DFT results

Crystal & Case & Functional & Remark & Result \\
\hline
reaction Nb(CH3O)5(g) + SiH4(g) → Nb(CH3O)4(SiH3)(g) + CH3OH(g) & - & transition-state theory with Eckart tunneling on PBE0-D3(BJ)//ωB97X-D3(BJ) & not checked against measurements & common logarithm of the high-pressure limiting rate coefficient in cm³ molecule⁻¹ s⁻¹ at 100 °C -29.4; common logarithm of the high-pressure limiting rate coefficient in cm³ molecule⁻¹ s⁻¹ at 200 °C -26.1; common logarithm of the high-pressure limiting rate coefficient in cm³ molecule⁻¹ s⁻¹ at 300 °C -23.8; common logarithm of the high-pressure limiting rate coefficient in cm³ molecule⁻¹ s⁻¹ at 400 °C -22.2 \\
one Co atom on free-standing pristine monolayer 1H-WSe2, at 4% biaxial tension & at its deepest site & r2SCAN+rVV10 & - & distance of the atom from the monolayer mid-plane 0.64 Å; Co Bader charge 0.11 e; Hirshfeld magnetic moment of Co 0.96 Bohr magnetons; spin moment of the whole cell (N↑ − N↓) 1 Bohr magnetons; nearest-neighbour Co–W distance 2.34 Å; nearest-neighbour Co–Se distance 2.35 Å \\
thermal ALD of RuAl on Al-terminated RuAl(100) from Ru(C6H6)(chd), then Al(CH3)3, then H2 & doses: 10 Pa for 2 s then 100 Pa for 10 s then 100 Pa for 10 s, with 5 s purges, chd: 1,3-cyclohexadiene & a mean-field microkinetic model on RPBE//rev-vdW-DF2 (worse than guessing on published processes) & this model missed its lab check; growth from the precursor alone may be false; the model has no sink for the precursor's carbon, so any that stays limits growth; no growth of RuAl; that may be false, as this functional puts deposition too far uphill; not yet steady & net GPC (Al, 300 °C) 0.054 atoms/nm²; net GPC (Ru, 300 °C) 0.00 atoms/nm² \\
gaseous Cu(vtms)⁻ & in loosely held pieces, anion of: (vinyltrimethylsilane)copper & ωB97M-V//ωB97X-D3(BJ) & - & ground state multiplicity M 1 \\